Relaxed structures from a DFT study of these cases:
- an O vacancy with added S near the interface of amorphous ZrO2 on amorphous Al2O3
- an O vacancy near the interface of amorphous ZrO2 on amorphous Al2O3

They can include metastable forms and reference structures, such as a clean host or a free molecule. Learned potentials proposed many of the starting structures, and made any amorphous part.

A periodic cell (Al52O157SZr40), relaxed in r2SCAN:
250
Lattice="11 0 0 0 11 0 0 0 23.5601" pbc="T T T"
O 0.711 4.492 0.13
Al 3.304 7.116 0.066
Zr 0.037 6.542 0.166
Zr 4.628 2.236 0.43
Zr 1.113 9.442 0.356
O 9.599 3.088 0.495
O 3.753 5.386 0.535
O 7.081 7.21 0.549
O 2.304 0.132 0.558
Zr 8.121 1.783 0.81
O 10.084 8.278 1.032
Zr 8.022 8.895 1.016
Zr 4.474 9.971 1.037
O 1.676 7.539 1.254
O 4.378 7.757 1.414
O 8.592 10.931 1.417
O 0.835 1.933 1.64
O 7.436 4.954 1.601
O 6.312 9.801 1.728
Zr 5.354 5.786 1.887
O 4.347 1.047 1.991
O 4.995 3.658 2.034
O 10.211 5.856 2.109
Zr 10.996 3.796 2.157
O 0.746 9.796 2.372
O 6.949 1.609 2.603
Zr 2.055 0.586 2.741
O 3.318 9.857 2.709
O 1.615 4.328 3.055
Zr 10.611 8.072 3.052
O 8.48 8.925 3.094
Zr 2.953 7.924 3.253
Zr 8.293 5.345 3.393
O 3.923 6.133 3.367
O 6.636 6.693 3.398
Zr 7.444 10.764 3.422
Zr 5.167 2.373 3.611
O 9.487 3.601 3.572
O 1.221 7.088 3.896
O 3.244 1.633 4.066
O 9.04 0.78 4.21
O 6.957 3.974 4.264
O 0.932 0.771 4.427
O 9.356 6.963 4.402
O 6.02 9.606 4.426
Zr 2.671 4.981 4.603
O 4.406 3.881 4.765
Zr 7.416 7.955 4.889
O 10.852 8.983 4.96
Zr 8.332 2.542 5.059
O 6.454 1.526 5.227
O 3.394 8.406 5.183
Zr 10.376 10.863 5.519
O 1.765 3.42 5.633
O 8.423 9.716 5.625
O 7.48 6.042 5.802
Zr 2.299 1.447 5.936
Zr 5.808 4.798 6.054
O 1.568 5.934 6.127
Zr 10.861 7.154 6.059
Zr 4.741 9.553 6.112
O 4.116 0.522 6.247
O 9.992 2.004 6.319
O 10.139 5.166 6.28
O 4.151 5.987 6.342
O 6.451 8.399 6.658
O 1.267 10.891 6.716
O 7.648 3.482 6.784
Zr 0.692 4.158 7.201
O 4.822 3.416 7.346
O 1.071 8.138 7.421
Zr 5.749 1.583 7.481
Zr 2.881 6.983 7.548
Zr 8.468 5.269 7.618
Zr 7.758 9.807 7.561
O 9.89 10.515 7.569
O 9.409 7.286 7.669
O 7.755 0.905 7.78
O 5.773 10.489 7.839
O 1.512 2.347 7.912
O 3.712 8.833 7.962
O 6.411 5.371 8.076
Zr 9.53 1.721 8.32
Zr 0.73 9.949 8.413
O 10.007 3.796 8.454
O 1.473 5.546 8.521
O 4.022 1.192 8.805
Zr 5.107 4.325 9.219
O 3.966 6.171 9.304
O 6.219 2.601 9.354
O 8.339 9.242 9.415
Zr 4.304 10.255 9.478
O 10.921 0.783 9.557
O 8.635 5.609 9.672
O 2.188 10.594 9.694
Zr 2.251 1.858 9.77
O 3.149 3.741 9.803
Zr 9.55 7.501 9.869
O 5.693 8.661 10.031
O 0.093 8.811 10.021
O 8.954 2.336 10.263
Zr 1.995 5.408 10.444
O 5.944 0.057 10.536
O 2.228 7.452 10.47
O 0.779 3.709 10.657
Zr 9.675 4.166 10.773
Zr 4.324 7.494 10.876
O 10.802 6.128 11.018
Zr 7.271 9.641 11.13
Zr 5.68 1.939 11.221
O 3.75 1.452 11.388
O 5.227 3.931 11.415
O 3.613 9.329 11.381
Zr 10.196 0.913 11.516
O 8.692 8.03 11.594
Zr 1.514 9.046 11.608
O 1.35 1.463 11.752
S 6.419 6.449 11.755
O 8.261 0.314 11.928
O 3.425 5.874 12.218
O 10.943 10.164 12.309
Al 0.982 3.204 12.399
O 10.291 2.711 12.452
O 9.127 4.946 12.671
Al 5.131 5.047 12.816
Al 2.785 1.173 12.88
Al 10.553 6.256 12.883
O 6.514 1.911 13.04
O 1.01 7.511 12.992
Al 7.801 7.567 13.128
O 7.01 9.201 13.136
O 0.927 4.932 13.157
O 2.114 10.402 13.409
O 2.355 2.913 13.524
Al 8.094 1.121 13.622
Al 2.427 6.588 13.642
O 4.247 0.569 13.815
O 9.797 0.617 13.949
O 6.532 4.379 13.976
O 9.232 7.05 14.012
O 3.508 8.043 14.048
Al 8.288 4.323 14.139
Al 0.334 10.621 14.092
Al 3.578 9.93 14.416
Al 5.636 1.369 14.481
O 8.598 2.649 14.518
O 4.555 5.589 14.5
Al 1.637 4.071 14.841
O 6.733 7.393 14.84
O 7.008 0.303 14.857
Al 6.836 9.509 14.896
O 0.921 1.179 15.005
Al 10.26 2.071 15.05
Al 4.876 7.387 15.051
O 2.101 5.802 15.241
O 10.904 3.799 15.387
Al 5.507 4.383 15.414
O 5.106 9.386 15.385
O 10.902 9.585 15.443
O 5.258 2.608 15.709
O 8.484 5.142 15.812
Al 8.418 7.218 15.809
O 8.284 9.107 15.844
O 3.108 10.771 15.95
Al 2.216 1.302 16.206
O 2.447 3.15 16.165
O 9.773 1.195 16.533
O 10.097 6.977 16.471
Al 10.35 5.132 16.559
Al 9.357 10.377 16.552
O 4.315 7.114 16.716
Al 0.109 8.392 16.73
Al 2.415 6.213 16.99
O 5.897 4.841 17.076
Al 4.342 10.204 17.171
O 1.694 7.854 17.364
Al 5.607 2.245 17.476
Al 7.713 4.792 17.49
O 0.846 5.384 17.492
O 7.466 6.934 17.521
O 7.312 2.84 17.569
O 5.409 0.544 17.697
Al 8.609 1.663 17.738
Al 5.694 7.433 17.819
O 10.37 9.635 17.834
O 8.064 10.992 17.775
O 2.528 1.496 17.918
Al 2.551 3.342 17.965
O 5.565 9.153 18.003
O 9.596 4.402 18.052
O 3.256 5.086 18.12
O 2.997 10.016 18.39
O 4.473 3.065 18.627
Al 4.966 4.885 18.671
Al 6.772 10.277 18.726
Al 2.154 8.608 18.897
O 1.156 3.476 19.122
Al 0.189 5.005 19.179
O 9.193 2.044 19.333
O 7.633 5.096 19.274
O 5.376 6.536 19.282
Al 2.692 0.461 19.44
Al 8.022 6.966 19.394
Al 10.695 10.327 19.426
O 9.744 6.882 19.641
O 7.599 8.849 19.553
O 0.863 0.585 19.72
Al 8.807 3.816 19.764
O 0.715 8.957 19.864
O 1.141 6.207 20.141
O 6.689 0.382 20.242
O 3.086 7.867 20.157
Al 0.976 2.251 20.379
O 2.734 1.957 20.472
O 5.325 4.42 20.468
Al 3.962 3.172 20.594
Al 0.021 7.517 20.6
O 9.446 10.75 20.568
Al 8.249 1.238 20.683
O 10.249 4.243 20.715
O 3.752 10.597 20.74
O 7.809 2.998 21.017
Al 2.71 6.268 20.993
Al 5.759 6.085 21.144
O 7.282 6.996 21.127
O 2.964 4.485 21.343
Al 7.254 8.741 21.284
Al 5.276 0.259 21.434
Al 3.982 8.841 21.376
O 5.064 2.198 21.597
O 5.668 9.356 21.69
Al 6.374 3.448 21.835
O 4.348 6.922 21.924
O 0.419 2.388 22.08
O 0.073 8.043 22.304
Al 9.502 10.615 22.319
O 8.429 0.994 22.477
Al 10.33 3.845 22.528
O 6.425 5.068 22.554
O 1.959 6.33 22.645
O 8.375 9.274 22.557
O 9.408 5.495 22.94
O 3.115 8.904 23.026
Al 2.479 4.526 23.111
O 0.039 10.941 23.067
O 5.084 0.34 23.219
O 2.745 2.753 23.436
Al 1.247 1.516 23.474
O 6.565 2.711 23.51
Al 7.747 5.683 23.533

A periodic cell (Al52O157SZr40, charge +3, net moment 1 μB), relaxed in r2SCAN:
250
Lattice="11 0 0 0 11 0 0 0 23.5601" pbc="T T T"
O 6.589 2.671 0.011
Al 3.487 7.114 0.023
O 0.691 4.522 0.145
Zr 10.987 6.561 0.196
Zr 1.112 9.467 0.36
Zr 4.628 2.224 0.459
O 9.618 3.064 0.528
O 6.905 7.217 0.494
O 2.33 0.129 0.567
O 3.812 5.399 0.575
Zr 8.144 1.733 0.853
O 9.895 8.164 1.061
Zr 7.931 8.862 1.097
Zr 4.428 9.99 1.114
O 8.545 10.861 1.408
O 7.432 4.995 1.549
O 1.37 7.632 1.48
O 4.304 7.761 1.501
O 0.848 1.913 1.651
O 6.238 9.797 1.85
Zr 5.403 5.756 1.915
O 4.322 1.02 2.022
O 5.006 3.619 2.02
Zr 10.986 3.755 2.129
O 10.186 5.751 2.113
O 0.613 9.936 2.326
O 6.974 1.576 2.618
Zr 2.038 0.581 2.772
O 3.232 9.815 2.807
O 1.68 4.293 2.939
Zr 10.691 8.121 2.981
O 8.455 8.931 3.142
Zr 8.367 5.335 3.33
O 3.984 6.111 3.448
O 6.683 6.686 3.371
Zr 3 7.873 3.368
Zr 7.405 10.732 3.499
Zr 5.2 2.32 3.587
O 9.508 3.558 3.555
O 1.247 7.054 3.982
O 9.108 0.704 4.131
O 3.33 1.527 4.146
O 6.96 3.871 4.14
O 9.44 6.961 4.34
O 0.974 0.755 4.466
Zr 2.657 4.871 4.508
O 6.004 9.498 4.491
O 4.428 3.872 4.668
Zr 8.371 2.447 4.941
Zr 7.5 7.911 4.863
O 10.926 8.972 4.927
O 6.519 1.356 5.156
O 3.466 8.168 5.385
Zr 10.411 10.819 5.494
O 1.76 3.324 5.564
O 7.604 5.92 5.612
O 8.439 9.716 5.625
Zr 5.941 4.68 5.861
Zr 10.977 7.1 5.925
Zr 2.387 1.387 5.968
O 1.672 5.849 6.095
O 10.259 5.108 6.21
Zr 4.826 9.431 6.192
O 9.998 1.887 6.265
O 4.185 0.412 6.413
O 7.685 3.407 6.642
O 4.236 5.664 6.706
O 6.539 8.262 6.673
O 1.306 10.863 6.746
O 4.898 3.19 7.072
Zr 0.793 4.091 7.156
Zr 8.562 5.191 7.43
O 1.077 8.067 7.409
Zr 5.821 1.448 7.468
Zr 2.911 6.95 7.513
O 9.411 7.283 7.531
Zr 7.84 9.659 7.573
O 9.95 10.418 7.602
O 7.779 0.787 7.795
O 1.781 2.346 7.914
O 6.54 5.319 7.874
O 5.859 10.316 7.943
O 3.742 8.775 8.024
Zr 9.59 1.544 8.239
O 10.09 3.622 8.37
Zr 0.839 9.869 8.41
O 1.507 5.475 8.493
Zr 4.956 4.443 8.694
O 4.299 1.117 9.081
O 6.175 2.8 9.29
O 3.91 6.18 9.323
O 8.791 5.53 9.42
O 8.33 9.027 9.44
O 0.076 0.763 9.511
Zr 4.387 10.088 9.538
Zr 9.621 7.397 9.685
O 2.3 10.573 9.703
Zr 2.287 1.812 9.832
O 3.375 3.702 9.891
O 0.062 8.819 10.06
O 8.968 2.116 10.155
O 5.697 8.359 10.191
Zr 2.075 5.326 10.403
O 2.199 7.481 10.394
Zr 9.717 4.019 10.487
O 0.933 3.591 10.579
O 5.945 10.863 10.789
Zr 5.561 1.827 10.913
O 10.85 5.978 10.98
Zr 4.155 7.367 11.029
S 6.074 5.311 11.155
Zr 7.268 9.2 11.197
Zr 10.215 0.873 11.415
O 8.45 7.428 11.37
O 3.687 1.611 11.492
O 3.611 9.262 11.475
Zr 1.505 9.061 11.639
O 1.289 1.402 11.779
O 8.39 10.802 11.776
O 8.286 4.609 11.874
O 5.744 3.978 11.972
O 3.27 5.917 12.178
O 10.224 2.793 12.267
Al 0.951 3.153 12.365
O 10.908 10.143 12.358
O 6.89 1.924 12.62
Al 10.957 6.26 12.745
Al 7.806 6.556 12.784
Al 2.763 1.236 12.961
Al 7.331 3.59 13
O 1.178 7.504 12.996
O 6.968 8.334 13.142
Al 7.955 0.654 13.24
O 0.857 4.799 13.16
O 2.044 10.52 13.431
O 2.211 2.861 13.605
O 9.413 6.241 13.653
O 9.629 0.793 13.775
Al 2.753 6.567 13.8
O 4.224 0.635 13.863
O 7.081 5.165 13.992
Al 0.249 10.743 14.069
O 3.436 8.192 14.174
O 8.528 3.126 14.324
O 6.875 0.034 14.444
Al 3.463 10.014 14.443
Al 8.96 4.8 14.631
O 4.457 5.939 14.595
Al 1.491 4.139 14.848
Al 6.758 9.209 14.805
Al 5.529 1.187 14.863
Al 9.995 2.17 14.937
O 0.648 1.304 15.047
O 5.595 3.017 15.204
Al 5.686 4.867 15.163
O 1.994 5.846 15.291
Al 4.707 7.578 15.331
O 10.595 4.137 15.398
O 5.015 9.511 15.434
O 10.741 9.742 15.407
O 6.501 7.473 15.514
O 8.204 9.193 15.852
O 2.874 10.805 15.943
Al 2 1.354 16.232
O 2.182 3.195 16.199
O 8.437 5.451 16.192
Al 8.157 7.433 16.338
O 9.408 1.315 16.368
O 9.968 7.236 16.526
Al 9.233 10.487 16.527
O 5.245 0.954 16.644
Al 0.059 8.61 16.73
Al 10.264 5.423 16.836
Al 5.57 2.677 17.05
O 5.879 4.93 17.011
O 4.115 7.363 16.986
Al 2.318 6.345 17.051
Al 4.315 10.392 17.056
O 1.611 8.032 17.345
O 7.278 2.948 17.525
Al 7.627 4.765 17.654
O 0.751 5.634 17.662
O 7.94 0.033 17.823
Al 8.463 1.702 17.776
O 10.321 9.871 17.819
O 2.429 1.525 17.922
O 7.364 7.175 17.899
Al 2.543 3.367 17.973
Al 5.579 7.672 18.002
O 3.138 5.164 18.116
O 5.585 9.468 18.09
O 9.586 4.46 18.207
O 4.427 3.144 18.284
O 3.081 10.128 18.41
Al 4.83 4.95 18.6
Al 2.171 8.727 18.877
Al 6.944 10.197 18.973
O 1.142 3.56 19.135
O 9.128 2.059 19.331
Al 0.181 5.072 19.322
O 5.271 6.579 19.339
O 7.589 5.106 19.402
Al 2.661 0.548 19.461
Al 10.684 10.431 19.459
Al 8.015 6.962 19.599
O 0.854 0.666 19.796
Al 8.824 3.833 19.838
O 9.738 6.879 19.763
O 7.663 8.847 19.803
O 0.679 9.023 19.814
O 3.016 7.959 20.205
O 6.65 0.449 20.272
O 1.102 6.256 20.314
O 2.745 2.078 20.42
Al 0.959 2.352 20.41
O 5.192 4.391 20.361
O 9.425 10.78 20.611
Al 8.253 1.255 20.737
Al 0.019 7.618 20.651
Al 3.88 3.277 20.823
O 10.273 4.21 20.784
O 3.68 10.693 20.816
O 7.838 3.005 21.087
Al 5.684 6.02 21.104
Al 2.669 6.354 21.102
O 7.214 6.943 21.26
Al 3.907 8.941 21.4
Al 5.246 0.285 21.485
O 2.894 4.576 21.481
Al 7.178 8.676 21.487
O 5.024 2.237 21.696
O 5.607 9.385 21.674
Al 6.406 3.377 21.924
O 4.333 6.93 21.926
O 0.442 2.403 22.122
O 0.081 8.14 22.357
Al 9.476 10.59 22.376
O 8.406 0.975 22.514
O 6.33 5.01 22.524
Al 10.325 3.845 22.582
O 8.338 9.265 22.649
O 1.982 6.438 22.819
O 9.362 5.504 22.945
O 3.133 8.902 23.089
O 0.026 10.958 23.094
Al 2.464 4.572 23.239
O 5.101 0.316 23.269
Al 7.669 5.731 23.448
Al 1.252 1.508 23.489
O 2.754 2.78 23.47

A periodic cell (Al52O157SZr40, charge +6), relaxed in r2SCAN:
250
Lattice="11 0 0 0 11 0 0 0 23.5601" pbc="T T T"
O 6.603 2.633 0.044
Al 3.474 7.099 0.004
O 0.688 4.509 0.136
Zr 10.973 6.542 0.168
Zr 1.118 9.449 0.326
Zr 4.622 2.203 0.438
O 9.633 3.048 0.532
O 6.868 7.217 0.474
O 2.338 0.105 0.56
O 3.794 5.389 0.572
Zr 8.172 1.7 0.846
O 9.888 8.14 1.036
Zr 7.922 8.847 1.084
Zr 4.424 9.97 1.107
O 8.54 10.829 1.443
O 7.441 4.999 1.477
O 1.386 7.619 1.5
O 4.286 7.739 1.49
O 0.869 1.891 1.639
Zr 5.409 5.744 1.86
O 6.229 9.772 1.858
O 4.303 1.002 2.012
O 5.005 3.607 2.007
Zr 0.03 3.732 2.1
O 10.187 5.727 2.079
O 0.617 9.925 2.304
O 6.984 1.549 2.607
Zr 2.044 0.544 2.752
O 3.241 9.768 2.832
O 1.723 4.282 2.915
Zr 10.674 8.133 2.94
O 8.458 8.896 3.129
Zr 8.388 5.308 3.226
O 6.696 6.633 3.344
Zr 2.963 7.814 3.284
O 3.994 6.084 3.437
Zr 5.208 2.292 3.524
Zr 7.408 10.703 3.477
O 9.556 3.56 3.555
O 1.202 7.042 3.979
O 9.112 0.685 4.128
O 6.991 3.826 4.115
O 3.364 1.462 4.16
O 9.434 6.923 4.318
O 0.967 0.752 4.44
Zr 2.694 4.821 4.494
O 5.991 9.444 4.492
O 4.45 3.804 4.686
Zr 7.496 7.856 4.812
Zr 8.443 2.448 4.894
O 10.915 8.968 4.89
O 6.539 1.288 5.107
O 1.73 3.287 5.527
O 3.434 8.002 5.458
Zr 10.416 10.793 5.474
O 7.577 5.899 5.634
O 8.429 9.674 5.618
Zr 5.989 4.594 5.826
Zr 0.006 7.083 5.82
Zr 2.375 1.354 5.924
O 1.644 5.802 6.049
Zr 4.828 9.271 6.168
O 10.04 1.891 6.26
O 10.216 5.189 6.304
O 4.17 0.272 6.43
O 7.744 3.392 6.615
O 6.528 8.138 6.64
O 4.126 5.459 6.742
O 1.296 10.826 6.689
Zr 5.896 1.219 7.14
O 5.065 3.037 7.086
Zr 0.763 4.074 7.105
Zr 8.485 5.226 7.438
O 1.024 8.024 7.393
Zr 2.855 6.958 7.457
O 9.213 7.423 7.628
Zr 7.911 9.462 7.557
O 9.988 10.379 7.592
O 7.79 0.684 7.755
O 1.835 2.368 7.879
O 6.452 5.208 7.885
O 5.906 10.176 7.888
O 3.716 8.718 8.087
Zr 9.571 1.481 8.2
O 10.098 3.582 8.386
Zr 0.895 9.873 8.378
Zr 4.712 4.425 8.504
O 1.531 5.413 8.47
O 4.897 1.282 9.123
O 3.895 6.159 9.29
O 8.76 5.532 9.431
O 2.477 10.84 9.368
O 0.085 0.774 9.509
O 8.348 9.106 9.548
Zr 4.482 10.188 9.455
Zr 9.574 7.431 9.717
Zr 2.167 1.88 9.818
O 3.336 3.692 9.909
O 6.216 3.617 10.036
O 8.909 2.084 10.103
O 0.055 8.867 10.051
O 5.689 8.426 10.196
O 2.087 7.443 10.342
Zr 9.703 3.98 10.394
Zr 2.039 5.34 10.395
O 0.887 3.597 10.546
Zr 4.072 7.449 10.87
O 10.796 5.967 10.972
O 5.851 10.803 11.005
Zr 5.5 1.746 11.061
S 6.404 4.652 11.184
Zr 7.251 9.233 11.233
O 3.448 9.323 11.314
Zr 10.163 0.893 11.405
O 3.609 1.528 11.425
O 8.326 7.37 11.406
O 7.839 4.422 11.666
Zr 1.414 9.016 11.692
O 1.207 1.426 11.783
O 8.368 10.835 11.8
O 10.144 2.906 12.203
O 3.362 6.063 12.153
O 5.578 3.964 12.294
Al 0.896 3.166 12.356
O 10.854 10.154 12.365
O 6.856 1.892 12.695
Al 10.994 6.228 12.718
Al 2.71 1.233 12.94
Al 7.885 6.826 13.012
O 1.16 7.497 13.005
O 0.929 4.811 13.113
Al 7.978 0.68 13.274
O 7.044 8.416 13.268
O 1.983 10.575 13.433
O 2.191 2.849 13.575
Al 6.837 3.407 13.647
O 9.458 6.197 13.602
O 9.659 0.888 13.746
O 4.22 0.616 13.798
Al 2.821 6.624 13.802
O 7.125 5.309 13.97
Al 0.214 10.795 14.079
O 3.288 8.319 14.247
O 8.469 3.146 14.413
Al 3.392 10.095 14.446
O 6.944 0.015 14.493
Al 8.983 4.793 14.607
O 4.51 6.192 14.584
Al 1.552 4.144 14.824
Al 5.525 1.056 14.865
Al 6.787 9.255 14.884
Al 9.993 2.204 14.999
O 5.784 2.86 15.021
O 0.633 1.329 15.092
Al 5.982 5.701 15.329
O 2.058 5.845 15.266
O 10.605 4.146 15.353
Al 4.564 7.801 15.398
O 5.043 9.564 15.433
O 10.703 9.759 15.391
O 6.504 7.425 15.564
O 8.198 9.177 15.935
O 2.882 10.853 15.956
O 2.199 3.211 16.188
O 8.437 5.498 16.165
Al 1.992 1.388 16.261
O 9.387 1.306 16.381
O 10.014 7.246 16.523
Al 8.23 7.466 16.457
O 5.236 0.987 16.631
Al 9.24 10.494 16.57
Al 0.094 8.639 16.713
Al 10.287 5.427 16.818
Al 5.611 2.753 16.887
O 5.949 4.989 16.975
O 4.144 7.433 17.05
Al 2.317 6.342 17.053
Al 4.292 10.486 17.126
O 1.632 8.037 17.327
O 7.293 2.964 17.458
O 0.766 5.626 17.639
Al 7.691 4.736 17.66
Al 8.431 1.699 17.784
O 10.357 9.878 17.819
O 7.952 0.019 17.859
O 2.481 1.543 17.931
O 7.357 7.205 17.942
Al 2.602 3.387 17.959
O 4.478 3.2 18.128
O 3.161 5.204 18.123
Al 5.576 7.74 18.11
O 5.579 9.531 18.121
O 9.579 4.465 18.168
O 3.058 10.145 18.422
Al 4.856 4.954 18.583
Al 2.176 8.725 18.876
Al 6.955 10.21 19.026
O 1.178 3.567 19.104
O 9.091 2.078 19.331
Al 0.221 5.066 19.308
O 7.599 5.087 19.407
O 5.301 6.577 19.372
Al 2.664 0.566 19.48
Al 10.709 10.444 19.459
Al 8.001 6.939 19.642
O 0.859 0.696 19.791
O 9.725 6.89 19.762
O 7.598 8.812 19.847
O 0.693 9.031 19.818
Al 8.845 3.836 19.857
O 3.038 7.96 20.192
O 6.664 0.463 20.308
O 5.168 4.37 20.32
O 1.109 6.276 20.285
O 2.766 2.1 20.418
Al 0.974 2.384 20.401
Al 0.015 7.625 20.637
O 9.425 10.77 20.59
Al 8.274 1.257 20.757
O 10.322 4.2 20.756
O 3.686 10.701 20.823
Al 3.884 3.287 20.878
Al 5.659 5.98 21.112
Al 2.667 6.357 21.09
O 7.916 3.023 21.167
O 7.226 6.886 21.331
Al 3.898 8.948 21.398
Al 5.254 0.276 21.495
O 2.88 4.585 21.484
Al 7.149 8.636 21.533
O 5.043 2.238 21.721
O 5.593 9.374 21.702
O 4.324 6.913 21.926
Al 6.449 3.335 21.971
O 0.442 2.393 22.113
O 0.076 8.145 22.346
Al 9.494 10.551 22.349
O 8.426 0.935 22.526
O 6.277 4.969 22.533
Al 10.319 3.822 22.567
O 8.341 9.243 22.65
O 1.962 6.439 22.81
O 9.363 5.492 22.907
O 3.125 8.89 23.084
O 0.036 10.944 23.079
Al 2.454 4.564 23.234
O 5.103 0.3 23.277
Al 7.65 5.767 23.347
O 2.756 2.767 23.444
Al 1.256 1.487 23.468
